{"compound": "Cd2SnO4", "space_group": "Pbam", "system": "(010) surface, 10.0 Å film", "method": "DFT-LDA", "E_surf [J/m^2]": 1.32}
{"compound": "Pd2 Pt3", "space_group": "No. 166", "system": "(10-11) surface plane, 4.8 Å thick", "method": "DFT (PBEsol)", "E_surf [J/m^2]": 2.08}
{"compound": "chalcopyrite MgSnAs2", "system": "(110) surface plane, 4.3 Å thick", "method": "DFT-LDA", "remark": "doubtful: it includes the strain energy of another functional's geometry", "E_surf [J/m^2]": 0.61}
{"compound": "trirutile-type MgBi2O6", "system": "(100) surface plane, 9.7 Å thick", "method": "DFT (r2SCAN)", "E_surf [J/m^2]": 1.14}
{"compound": "Ni1 Ru1", "space_group": "No. 123", "system": "(110) surface plane, 10.9 Å thick", "method": "vdW-DF-cx", "remark": "doubtful: it includes the strain energy of another functional's geometry", "E_surf [J/m^2]": 3.13}
{"compound": "ordered Sc0.5In0.5N", "space_group": "No. 166", "system": "(11-20) surface plane, 8.1 Å thick", "method": "DFT (PBE)", "remark": "doubtful: it includes the strain energy of another functional's geometry", "E_surf [J/m^2]": 2.08}
{"compound": "C1 N1 Ti2", "space_group": "No. 59", "system": "(100) surface plane, 9.0 Å thick", "method": "PET-MAD-S 1.6 (machine-learned potential)", "E_surf [J/m^2]": 3.53}
{"compound": "Ge1 Li2 Zn1", "space_group": "No. 216", "system": "(110) surface plane, 8.6 Å thick", "method": "PET-MAD-S 1.6 (machine-learned potential)", "E_surf [J/m^2]": 0.73}
{"compound": "ordered Mg0.4Zn0.6Te", "space_group": "No. 160", "system": "(010) surface plane, 6.6 Å thick", "method": "DFT (PBEsol)", "E_surf [J/m^2]": 0.33}
{"compound": "InGaAlAs3", "space_group": "P3m1", "system": "(11-20) surface, 8.3 Å film", "method": "r²SCAN+D3(BJ)", "remark": "doubtful: it includes the strain energy of another functional's geometry", "E_surf [J/m^2]": 0.77}
{"compound": "HfTiSi4", "space_group": "P2/c", "system": "(001) surface, 6.1 Å film", "method": "SevenNet-0 (machine-learned potential)", "E_surf [J/m^2]": 1.40}
{"compound": "CsCl-type iron monoaluminide", "system": "(110) surface plane, 10.2 Å thick", "method": "MEAM (force field)", "E_surf [J/m^2]": 1.67}